Relaxed structures from a DFT study of the ligand transfer F* + AlCl(CH3)2 → CH3* + AlFCl(CH3), which hands CH3 to a top Al atom (originally bonded to 5 F; already with 1 CH3 in place of as many F) on α-AlF3(01-12) at its fivefold site

They can include metastable forms and reference structures, such as a clean host or a free molecule. Learned potentials proposed many of the starting structures, and made any amorphous part.

A slab (Al48CF143H3), relaxed in r2SCAN+rVV10 with the first 56 atoms held:
195
Lattice="13.872 0 0 0.5614 13.8607 0 0 0 27.5" pbc="T T F"
F 6.68 0.451 6
F 13.616 0.451 6.001
F 3.353 3.916 6
F 10.285 3.914 6.001
F 6.958 7.379 6.001
F 13.898 7.383 6
F 3.633 10.847 6
F 10.57 10.849 6
F 1.965 0.369 7.363
F 8.901 0.369 7.363
F 3.991 1.794 7.396
F 10.927 1.794 7.397
F 5.574 3.834 7.363
F 12.509 3.834 7.362
F 0.663 5.26 7.395
F 7.6 5.259 7.396
F 2.246 7.3 7.363
F 9.181 7.299 7.362
F 4.272 8.725 7.396
F 11.207 8.725 7.395
F 5.854 10.765 7.363
F 12.791 10.765 7.363
F 0.944 12.19 7.396
F 7.88 12.19 7.396
Al 0.153 0.141 7.579
Al 7.089 0.141 7.579
Al 3.762 3.606 7.579
Al 10.697 3.606 7.58
Al 0.434 7.072 7.579
Al 7.37 7.071 7.579
Al 4.042 10.536 7.579
Al 10.978 10.537 7.579
Al 3.605 0.18 7.966
Al 10.541 0.18 7.967
Al 0.277 3.646 7.966
Al 7.214 3.645 7.967
Al 3.886 7.111 7.966
Al 10.822 7.111 7.965
Al 0.559 10.576 7.966
Al 7.494 10.576 7.966
F 6.93 1.913 8.076
F 13.866 1.913 8.076
F 2.002 3.298 8.083
F 8.938 3.297 8.086
F 3.603 5.378 8.076
F 10.539 5.378 8.075
F 5.611 6.763 8.085
F 12.546 6.763 8.082
F 7.211 8.843 8.075
F 14.147 8.843 8.077
F 2.283 10.227 8.084
F 9.219 10.228 8.083
F 3.883 12.308 8.076
F 10.819 12.308 8.077
F 5.891 13.693 8.084
F 12.827 13.693 8.084
F 4.139 3.339 9.417
F 0.812 6.809 9.423
F 7.744 6.813 9.425
F 4.422 10.276 9.425
F 11.355 10.252 9.414
F 1.104 13.727 9.422
F 8.024 13.734 9.429
F 11.043 3.361 9.487
F 3.305 0.601 9.621
F 10.192 0.635 9.586
F 6.932 4.072 9.619
F 13.85 4.062 9.616
F 3.571 7.542 9.613
F 10.511 7.514 9.621
F 7.181 11.007 9.615
F 14.115 11.003 9.615
F 12.398 0.578 10.841
F 11.487 12.395 10.797
F 5.471 0.605 10.927
F 0.687 1.998 10.885
F 7.611 2.011 10.885
F 2.135 4.065 10.865
F 4.274 5.49 10.878
F 5.732 7.542 10.876
F 12.671 7.528 10.87
F 0.944 8.952 10.884
F 7.878 8.956 10.879
F 2.409 11.002 10.878
F 9.345 10.998 10.881
F 4.559 12.418 10.887
F 9.077 4.053 10.989
F 11.209 5.469 10.963
Al 0.28 0.275 11.136
Al 7.222 0.28 11.148
Al 3.879 3.748 11.134
Al 0.546 7.203 11.141
Al 7.483 7.213 11.144
Al 4.161 10.678 11.141
Al 11.095 10.662 11.125
Al 10.68 0.263 11.249
Al 10.831 3.731 11.289
Al 0.697 10.676 11.349
Al 7.63 10.679 11.349
Al 3.745 0.286 11.359
Al 0.426 3.739 11.356
Al 7.351 3.751 11.36
Al 4.021 7.217 11.351
Al 10.957 7.2 11.363
F 3.489 2.044 11.615
F 10.447 1.978 11.641
F 5.59 3.418 11.58
F 12.572 3.373 11.606
F 7.086 5.52 11.611
F 14.044 5.504 11.615
F 2.268 6.895 11.61
F 9.196 6.903 11.617
F 3.77 8.984 11.614
F 10.706 8.98 11.606
F 5.878 10.362 11.619
F 12.811 10.365 11.615
F 7.386 12.444 11.624
F 14.316 12.442 11.614
F 2.551 13.814 11.63
F 9.507 13.787 11.594
F 7.023 0.74 12.915
F 13.786 0.721 12.893
F 3.588 4.212 12.871
F 7.165 7.699 12.876
F 14.115 7.688 12.87
F 3.851 11.148 12.879
F 10.797 11.166 12.875
F 10.626 4.08 13.027
F 11.635 13.684 12.955
F 4.146 0.008 13.076
F 0.865 3.442 13.054
F 7.644 3.464 13.071
F 4.406 6.956 13.071
F 11.36 6.984 13.068
F 1.087 10.433 13.076
F 8.027 10.411 13.073
F 11.148 1.955 14.307
F 12.732 4.083 14.347
F 2.119 0.638 14.389
F 4.276 2.143 14.407
F 0.969 5.622 14.354
F 7.842 5.639 14.408
F 2.393 7.596 14.425
F 9.319 7.619 14.406
F 4.538 9.095 14.415
F 11.506 9.081 14.377
F 6.009 11.052 14.428
F 12.94 11.064 14.403
F 8.191 12.554 14.376
Al 0.383 0.443 14.536
Al 3.975 3.89 14.526
F 5.708 4.111 14.455
Al 0.651 7.343 14.517
Al 7.587 7.369 14.523
Al 4.261 10.825 14.527
Al 11.213 10.785 14.512
F 1.181 12.568 14.459
Al 10.884 0.295 14.62
Al 7.311 0.411 14.585
F 9.122 0.572 14.816
Al 3.881 0.41 14.906
Al 11.005 3.805 14.928
Al 0.548 3.891 14.892
Al 7.488 3.884 14.909
Al 4.153 7.339 14.917
Al 11.091 7.316 14.905
Al 0.832 10.79 14.92
Al 7.775 10.805 14.902
F 9.205 3.519 14.973
F 5.682 0.063 15.108
F 2.359 3.544 15.081
F 3.837 5.544 15.122
F 10.744 5.594 15.08
F 12.909 7.022 15.102
F 5.954 7.06 15.102
F 0.515 9.004 15.114
F 7.46 9.024 15.143
F 2.628 10.513 15.109
F 9.593 10.525 15.1
F 4.128 12.47 15.129
F 12.572 0.109 15.165
F 7.163 2.045 15.152
F 0.257 2.057 15.162
F 11.126 12.483 15.182
F 3.577 0.822 16.486
F 7.198 4.28 16.499
F 0.367 4.351 16.477
F 3.867 7.772 16.496
F 10.822 7.842 16.464
F 0.5 11.206 16.496
F 7.526 11.29 16.474
C 11.348 3.256 16.776
H 12.146 2.515 16.895
H 10.447 2.846 17.248
H 11.658 4.097 17.402

A slab (Al49C3ClF143H9), relaxed in r2SCAN+rVV10 with the first 56 atoms held:
205
Lattice="13.872 0 0 0.5614 13.8607 0 0 0 27.5" pbc="T T F"
F 6.68 0.451 6
F 13.616 0.451 6.001
F 3.353 3.916 6
F 10.285 3.914 6.001
F 6.958 7.379 6.001
F 13.898 7.383 6
F 3.633 10.847 6
F 10.57 10.849 6
F 1.965 0.369 7.363
F 8.901 0.369 7.363
F 3.991 1.794 7.396
F 10.927 1.794 7.397
F 5.574 3.834 7.363
F 12.509 3.834 7.362
F 0.663 5.26 7.395
F 7.6 5.259 7.396
F 2.246 7.3 7.363
F 9.181 7.299 7.362
F 4.272 8.725 7.396
F 11.207 8.725 7.395
F 5.854 10.765 7.363
F 12.791 10.765 7.363
F 0.944 12.19 7.396
F 7.88 12.19 7.396
Al 0.153 0.141 7.579
Al 7.089 0.141 7.579
Al 3.762 3.606 7.579
Al 10.697 3.606 7.58
Al 0.434 7.072 7.579
Al 7.37 7.071 7.579
Al 4.042 10.536 7.579
Al 10.978 10.537 7.579
Al 3.605 0.18 7.966
Al 10.541 0.18 7.967
Al 0.277 3.646 7.966
Al 7.214 3.645 7.967
Al 3.886 7.111 7.966
Al 10.822 7.111 7.965
Al 0.559 10.576 7.966
Al 7.494 10.576 7.966
F 6.93 1.913 8.076
F 13.866 1.913 8.076
F 2.002 3.298 8.083
F 8.938 3.297 8.086
F 3.603 5.378 8.076
F 10.539 5.378 8.075
F 5.611 6.763 8.085
F 12.546 6.763 8.082
F 7.211 8.843 8.075
F 14.147 8.843 8.077
F 2.283 10.227 8.084
F 9.219 10.228 8.083
F 3.883 12.308 8.076
F 10.819 12.308 8.077
F 5.891 13.693 8.084
F 12.827 13.693 8.084
F 4.138 3.337 9.416
F 0.814 6.806 9.417
F 4.419 10.279 9.425
F 11.357 10.252 9.412
F 1.105 13.729 9.422
F 8.025 13.73 9.423
F 11.044 3.356 9.487
F 7.721 6.83 9.467
F 3.302 0.607 9.619
F 10.189 0.639 9.584
F 6.928 4.078 9.613
F 13.853 4.061 9.618
F 3.589 7.549 9.613
F 10.513 7.512 9.619
F 7.179 10.992 9.618
F 14.111 11.008 9.613
F 12.398 0.582 10.836
F 11.484 12.397 10.791
F 5.469 0.611 10.924
F 0.691 2.002 10.887
F 7.613 2.007 10.866
F 2.14 4.071 10.878
F 4.276 5.49 10.872
F 5.74 7.545 10.948
F 12.672 7.527 10.857
F 7.873 8.947 10.946
F 0.941 8.957 10.876
F 2.402 11.009 10.873
F 9.342 10.996 10.869
F 4.555 12.425 10.879
F 9.077 4.041 11
F 11.221 5.459 10.953
Al 0.28 0.278 11.135
Al 7.221 0.277 11.139
Al 3.883 3.75 11.131
Al 0.543 7.206 11.132
Al 4.155 10.683 11.139
Al 11.089 10.659 11.122
Al 10.681 0.261 11.244
Al 7.49 7.204 11.237
Al 7.347 3.744 11.335
Al 10.838 3.729 11.285
Al 4.019 7.223 11.348
Al 0.692 10.679 11.346
Al 3.743 0.289 11.355
Al 0.428 3.743 11.358
Al 10.96 7.195 11.358
Al 7.626 10.677 11.352
F 3.486 2.048 11.615
F 10.45 1.978 11.644
F 5.592 3.403 11.569
F 12.576 3.369 11.613
F 7.084 5.489 11.63
F 14.042 5.505 11.614
F 2.262 6.895 11.59
F 9.217 6.872 11.617
F 3.758 8.993 11.611
F 10.707 8.977 11.602
F 5.869 10.375 11.623
F 12.807 10.369 11.612
F 7.382 12.45 11.612
F 14.313 12.446 11.614
F 2.549 13.818 11.632
F 9.506 13.791 11.593
F 13.786 0.728 12.891
F 7.024 0.753 12.907
F 3.633 4.211 12.879
F 14.111 7.692 12.858
F 3.834 11.17 12.872
F 10.794 11.179 12.866
F 11.644 13.687 12.948
F 10.628 4.08 13.03
F 7.244 7.597 12.995
F 4.141 0.009 13.074
F 0.875 3.449 13.057
F 7.607 3.415 13.059
F 4.366 6.952 13.06
F 11.381 6.961 13.055
F 1.076 10.434 13.075
F 8.04 10.448 13.063
F 11.17 1.956 14.308
F 12.74 4.101 14.34
F 11.515 9.085 14.311
F 8.22 12.561 14.347
F 2.12 0.648 14.41
F 4.283 2.148 14.379
F 0.99 5.626 14.365
F 7.813 5.552 14.436
F 2.38 7.627 14.384
F 9.351 7.615 14.398
F 4.537 9.118 14.4
F 5.999 11.105 14.401
F 12.935 11.073 14.422
F 1.181 12.573 14.446
Al 0.382 0.445 14.534
Al 3.962 3.89 14.543
Al 0.648 7.351 14.505
Al 4.26 10.844 14.516
Al 11.207 10.779 14.502
Al 10.892 0.294 14.612
Al 7.322 0.397 14.567
F 5.714 4.089 14.639
F 9.128 0.591 14.803
Al 7.515 3.834 14.831
Al 7.624 7.327 14.768
Al 3.888 0.416 14.898
Al 11.026 3.816 14.913
Al 0.553 3.897 14.891
Al 11.094 7.328 14.884
Al 4.132 7.36 14.881
Al 0.83 10.792 14.919
Al 7.769 10.814 14.88
F 9.216 3.487 14.964
F 5.882 7.026 15.046
F 5.693 0.065 15.092
F 2.356 3.521 15.093
F 3.792 5.548 15.1
F 10.746 5.597 15.094
F 12.915 7.004 15.073
F 0.506 9.009 15.118
F 7.405 9.082 15.073
F 2.627 10.525 15.099
F 9.595 10.52 15.101
F 4.118 12.487 15.14
F 12.575 0.105 15.17
F 7.171 2.037 15.161
F 0.245 2.061 15.154
F 11.114 12.49 15.17
F 10.942 7.91 16.44
F 7.527 11.344 16.443
F 3.629 0.863 16.479
F 0.364 4.342 16.48
F 3.815 7.784 16.462
F 0.52 11.223 16.497
F 7.343 4.12 16.563
C 11.344 3.251 16.764
H 12.238 2.637 16.903
Cl 8.045 7.041 17.029
H 10.493 2.684 17.168
H 11.483 4.1 17.439
H 4.704 5.895 17.561
Al 7.151 5.177 18.035
H 4.794 4.283 18.29
C 5.235 5.287 18.295
H 9.477 4.584 18.921
C 8.466 4.608 19.333
H 4.992 5.717 19.271
H 8.244 3.607 19.716
H 8.488 5.275 20.199

A slab (Al49C3ClF143H9), relaxed in r2SCAN+rVV10 with the first 56 atoms held:
205
Lattice="13.872 0 0 0.5614 13.8607 0 0 0 27.5" pbc="T T F"
F 6.68 0.451 6
F 13.616 0.451 6.001
F 3.353 3.916 6
F 10.285 3.914 6.001
F 6.958 7.379 6.001
F 13.898 7.383 6
F 3.633 10.847 6
F 10.57 10.849 6
F 1.965 0.369 7.363
F 8.901 0.369 7.363
F 3.991 1.794 7.396
F 10.927 1.794 7.397
F 5.574 3.834 7.363
F 12.509 3.834 7.362
F 0.663 5.26 7.395
F 7.6 5.259 7.396
F 2.246 7.3 7.363
F 9.181 7.299 7.362
F 4.272 8.725 7.396
F 11.207 8.725 7.395
F 5.854 10.765 7.363
F 12.791 10.765 7.363
F 0.944 12.19 7.396
F 7.88 12.19 7.396
Al 0.153 0.141 7.579
Al 7.089 0.141 7.579
Al 3.762 3.606 7.579
Al 10.697 3.606 7.58
Al 0.434 7.072 7.579
Al 7.37 7.071 7.579
Al 4.042 10.536 7.579
Al 10.978 10.537 7.579
Al 3.605 0.18 7.966
Al 10.541 0.18 7.967
Al 0.277 3.646 7.966
Al 7.214 3.645 7.967
Al 3.886 7.111 7.966
Al 10.822 7.111 7.965
Al 0.559 10.576 7.966
Al 7.494 10.576 7.966
F 6.93 1.913 8.076
F 13.866 1.913 8.076
F 2.002 3.298 8.083
F 8.938 3.297 8.086
F 3.603 5.378 8.076
F 10.539 5.378 8.075
F 5.611 6.763 8.085
F 12.546 6.763 8.082
F 7.211 8.843 8.075
F 14.147 8.843 8.077
F 2.283 10.227 8.084
F 9.219 10.228 8.083
F 3.883 12.308 8.076
F 10.819 12.308 8.077
F 5.891 13.693 8.084
F 12.827 13.693 8.084
F 4.137 3.342 9.417
F 0.812 6.813 9.424
F 7.745 6.809 9.419
F 11.358 10.244 9.411
F 4.422 10.274 9.425
F 1.111 13.727 9.416
F 11.046 3.362 9.484
F 8.007 13.749 9.469
F 3.319 0.604 9.622
F 10.188 0.636 9.583
F 6.929 4.057 9.621
F 13.846 4.068 9.614
F 3.568 7.546 9.612
F 10.51 7.516 9.621
F 7.168 11.011 9.608
F 14.115 11.004 9.615
F 12.405 0.586 10.81
F 11.491 12.388 10.778
F 0.688 2.007 10.881
F 7.606 2 10.947
F 2.131 4.074 10.86
F 4.269 5.496 10.875
F 5.729 7.546 10.873
F 12.669 7.533 10.872
F 0.942 8.959 10.887
F 7.877 8.951 10.859
F 2.409 11.006 10.886
F 9.343 10.987 10.868
F 4.56 12.418 10.887
F 5.475 0.6 10.982
F 9.075 4.052 10.973
F 11.207 5.473 10.962
Al 0.28 0.283 11.128
Al 3.875 3.752 11.134
Al 0.544 7.209 11.14
Al 7.481 7.209 11.134
Al 4.162 10.681 11.137
Al 11.096 10.663 11.117
Al 7.229 0.27 11.233
Al 10.689 0.26 11.24
Al 10.827 3.729 11.283
Al 4.017 7.22 11.348
Al 0.694 10.684 11.349
Al 7.627 10.671 11.321
Al 3.745 0.291 11.363
Al 0.423 3.746 11.353
Al 7.348 3.748 11.36
Al 10.957 7.201 11.362
F 10.453 1.977 11.635
F 3.481 2.051 11.615
F 5.583 3.429 11.583
F 12.569 3.38 11.606
F 7.082 5.524 11.598
F 14.041 5.512 11.614
F 2.265 6.903 11.613
F 9.194 6.907 11.618
F 3.769 8.988 11.615
F 10.706 8.982 11.607
F 5.88 10.352 11.62
F 12.808 10.37 11.621
F 7.392 12.413 11.641
F 14.313 12.448 11.61
F 2.547 13.816 11.617
F 9.53 13.767 11.604
F 13.791 0.731 12.885
F 3.572 4.226 12.867
F 7.164 7.709 12.867
F 14.114 7.699 12.872
F 3.871 11.152 12.881
F 10.777 11.168 12.87
F 11.73 13.665 12.914
F 7.044 0.635 13.012
F 10.619 4.095 13.019
F 4.102 0.007 13.08
F 0.859 3.455 13.053
F 7.655 3.498 13.06
F 4.399 6.96 13.073
F 11.362 6.994 13.072
F 1.083 10.443 13.078
F 8.027 10.368 13.055
F 11.241 1.98 14.236
F 2.107 0.655 14.403
F 4.265 2.161 14.418
F 12.731 4.123 14.352
F 5.697 4.157 14.427
F 0.968 5.642 14.352
F 7.863 5.636 14.383
F 2.391 7.615 14.449
F 9.321 7.627 14.394
F 4.542 9.101 14.398
F 11.495 9.102 14.392
F 12.934 11.087 14.408
F 8.162 12.476 14.444
Al 0.372 0.459 14.534
F 9.17 0.623 14.489
Al 3.973 3.906 14.52
Al 7.593 7.347 14.503
Al 0.647 7.359 14.519
Al 4.245 10.825 14.531
Al 11.211 10.812 14.506
F 6.017 11.034 14.521
F 1.182 12.578 14.456
Al 10.9 0.327 14.555
Al 7.353 0.39 14.782
Al 7.793 10.761 14.823
Al 3.875 0.422 14.899
Al 11.001 3.795 14.905
Al 0.545 3.907 14.888
Al 7.483 3.879 14.888
Al 4.156 7.345 14.913
Al 11.09 7.316 14.906
Al 0.826 10.806 14.918
F 9.206 3.51 14.968
F 5.634 0.045 15.077
F 7.108 2.104 15.071
F 2.354 3.563 15.077
F 3.826 5.561 15.134
F 10.749 5.593 15.092
F 12.905 7.039 15.113
F 5.963 7.061 15.09
F 0.501 9.021 15.112
F 7.471 9.013 15.143
F 2.619 10.502 15.108
F 9.587 10.524 15.125
F 4.109 12.462 15.135
F 11.1 12.515 15.146
F 12.571 0.111 15.162
F 0.241 2.076 15.157
F 3.564 0.806 16.49
F 7.194 4.321 16.472
F 0.372 4.377 16.475
F 3.912 7.805 16.495
F 10.794 7.846 16.462
F 7.535 11.108 16.533
F 0.508 11.218 16.499
C 11.29 3.166 16.74
H 10.721 2.24 16.933
Cl 7.941 0.112 17.016
H 12.325 2.976 17.028
H 10.897 3.88 17.471
H 5.229 12.905 17.836
Al 7.653 12.086 18.07
H 9.987 11.093 18.419
C 5.835 12.436 18.615
H 5.328 11.52 18.932
C 9.145 11.36 19.064
H 5.808 13.119 19.469
H 8.866 10.456 19.611
H 9.525 12.071 19.803

A slab (Al49C3ClF143H9), relaxed in r2SCAN+rVV10 with the first 56 atoms held:
205
Lattice="13.872 0 0 0.5614 13.8607 0 0 0 27.5" pbc="T T F"
F 6.68 0.451 6
F 13.616 0.451 6.001
F 3.353 3.916 6
F 10.285 3.914 6.001
F 6.958 7.379 6.001
F 13.898 7.383 6
F 3.633 10.847 6
F 10.57 10.849 6
F 1.965 0.369 7.363
F 8.901 0.369 7.363
F 3.991 1.794 7.396
F 10.927 1.794 7.397
F 5.574 3.834 7.363
F 12.509 3.834 7.362
F 0.663 5.26 7.395
F 7.6 5.259 7.396
F 2.246 7.3 7.363
F 9.181 7.299 7.362
F 4.272 8.725 7.396
F 11.207 8.725 7.395
F 5.854 10.765 7.363
F 12.791 10.765 7.363
F 0.944 12.19 7.396
F 7.88 12.19 7.396
Al 0.153 0.141 7.579
Al 7.089 0.141 7.579
Al 3.762 3.606 7.579
Al 10.697 3.606 7.58
Al 0.434 7.072 7.579
Al 7.37 7.071 7.579
Al 4.042 10.536 7.579
Al 10.978 10.537 7.579
Al 3.605 0.18 7.966
Al 10.541 0.18 7.967
Al 0.277 3.646 7.966
Al 7.214 3.645 7.967
Al 3.886 7.111 7.966
Al 10.822 7.111 7.965
Al 0.559 10.576 7.966
Al 7.494 10.576 7.966
F 6.93 1.913 8.076
F 13.866 1.913 8.076
F 2.002 3.298 8.083
F 8.938 3.297 8.086
F 3.603 5.378 8.076
F 10.539 5.378 8.075
F 5.611 6.763 8.085
F 12.546 6.763 8.082
F 7.211 8.843 8.075
F 14.147 8.843 8.077
F 2.283 10.227 8.084
F 9.219 10.228 8.083
F 3.883 12.308 8.076
F 10.819 12.308 8.077
F 5.891 13.693 8.084
F 12.827 13.693 8.084
F 4.132 3.352 9.434
F 0.812 6.81 9.424
F 7.745 6.824 9.419
F 11.35 10.246 9.415
F 4.417 10.272 9.424
F 1.105 13.729 9.415
F 11.053 3.357 9.475
F 8.006 13.761 9.467
F 3.314 0.613 9.617
F 10.187 0.637 9.581
F 6.912 4.058 9.608
F 13.866 4.066 9.619
F 3.57 7.534 9.615
F 10.505 7.516 9.618
F 7.186 10.982 9.623
F 14.111 11 9.615
F 12.396 0.584 10.81
F 11.489 12.386 10.785
F 0.689 2.005 10.887
F 2.143 4.081 10.912
F 9.077 4.054 10.95
F 4.275 5.493 10.902
F 11.211 5.468 10.947
F 12.667 7.528 10.864
F 5.727 7.559 10.885
F 7.88 8.949 10.926
F 0.938 8.954 10.891
F 2.401 11.003 10.881
F 9.339 10.985 10.896
F 4.553 12.417 10.872
F 5.473 0.611 10.976
F 7.613 2.01 10.978
Al 0.272 0.28 11.128
Al 0.541 7.205 11.141
Al 7.48 7.214 11.138
Al 4.156 10.679 11.137
Al 11.09 10.659 11.127
Al 7.223 0.267 11.233
Al 10.682 0.256 11.239
Al 3.885 3.749 11.168
Al 3.739 0.288 11.348
Al 10.834 3.726 11.265
Al 7.348 3.763 11.322
Al 0.429 3.742 11.364
Al 4.014 7.221 11.354
Al 10.955 7.197 11.356
Al 0.689 10.68 11.351
Al 7.623 10.675 11.374
F 3.482 2.048 11.622
F 10.448 1.979 11.627
F 5.6 3.417 11.589
F 12.573 3.375 11.602
F 7.066 5.528 11.554
F 14.036 5.507 11.62
F 2.26 6.898 11.614
F 9.193 6.888 11.612
F 3.756 8.984 11.61
F 10.704 8.973 11.608
F 5.868 10.351 11.624
F 12.804 10.362 11.617
F 7.372 12.42 11.629
F 14.306 12.446 11.609
F 2.539 13.814 11.605
F 9.525 13.765 11.592
F 13.759 0.726 12.88
F 3.657 4.208 12.929
F 7.159 7.612 12.9
F 14.098 7.688 12.872
F 3.848 11.141 12.873
F 10.789 11.158 12.879
F 11.686 13.675 12.925
F 7.066 0.602 13.012
F 7.655 3.657 13.042
F 10.627 4.092 13
F 0.861 3.449 13.067
F 4.39 6.962 13.078
F 11.363 6.979 13.062
F 1.064 10.441 13.083
F 8.002 10.423 13.112
F 4.656 13.848 13.054
F 11.235 1.973 14.234
F 2.081 0.667 14.312
F 12.737 4.11 14.349
F 4.265 2.151 14.382
F 0.962 5.634 14.376
F 2.37 7.62 14.425
F 9.305 7.592 14.359
F 4.526 9.094 14.408
F 11.48 9.08 14.402
F 12.919 11.066 14.435
Al 0.356 0.452 14.525
Al 0.628 7.353 14.52
Al 4.241 10.823 14.526
Al 11.189 10.796 14.524
F 5.988 11.049 14.488
F 8.188 12.531 14.539
F 1.166 12.576 14.468
Al 10.88 0.32 14.575
F 9.153 0.647 14.639
Al 3.985 3.888 14.616
F 5.737 4.207 14.646
Al 7.577 7.378 14.558
F 7.852 5.638 14.734
Al 7.305 0.399 14.811
Al 7.522 3.855 14.828
Al 3.828 0.4 14.853
F 7.029 2.146 14.866
F 9.218 3.466 14.904
Al 11.023 3.78 14.878
Al 0.551 3.895 14.9
Al 11.073 7.302 14.891
Al 4.123 7.356 14.909
Al 0.817 10.796 14.928
F 5.582 0.06 15.047
Al 7.76 10.81 14.969
F 2.346 3.543 15.103
F 3.794 5.569 15.138
F 10.737 5.568 15.062
F 12.887 7.023 15.112
F 5.929 7.066 15.106
F 0.485 9.009 15.123
F 2.608 10.489 15.101
F 9.586 10.514 15.141
F 4.057 12.463 15.099
F 12.555 0.113 15.166
F 0.235 2.063 15.168
F 7.461 9.009 15.167
F 11.092 12.511 15.152
F 3.44 0.768 16.433
F 0.355 4.351 16.488
F 3.856 7.776 16.499
F 10.748 7.783 16.456
F 0.512 11.208 16.512
H 4.598 2.677 16.576
F 7.465 3.876 16.611
F 7.482 11.155 16.572
C 11.25 3.186 16.736
H 10.664 2.274 16.942
H 12.277 2.988 17.05
Cl 7.564 0.622 17.13
H 10.862 3.93 17.44
C 4.914 3.122 17.525
H 4.805 4.213 17.503
Al 6.801 2.74 17.871
H 4.198 2.735 18.249
H 8.871 2.887 19.332
C 7.795 2.976 19.506
H 7.616 3.96 19.948
H 7.527 2.232 20.259
